When Mn-doped GaAs (F-43m, 6.9×10²⁰ cm⁻³, 3.12% of Ga sites substituted) (neutral dopants in a periodic supercell, lattice constants fixed at the undoped r2SCAN values, -43m site symmetry, without SOC) is calculated with r²SCAN (remark: not checked against measurements), the share of the conduction band edge on Mn is 0.2 % and the spin splitting of the conduction band edge (minority minus majority) is 0.006 eV.